Within DFT (r2SCAN), the point defect Ta_Re in a sheet of ReS₄Zr (site fraction 1/6) is found to have an average DOS within approximately ±0.4 eV of the Fermi level of 0.344 states/eV per atom.
Within DFT (r2SCAN), the point defect Cd_Ag (site 3 of 3) in Ag₆SnZn₆ (space group C2/m) (site fraction 1/12) (remark: doubtful: the cells may differ in a second way, such as a distortion that only some of them made, so their differences needn't come from the stated change) is found to have an average DOS within approximately ±0.4 eV of the Fermi level of 0.235 states/eV per atom.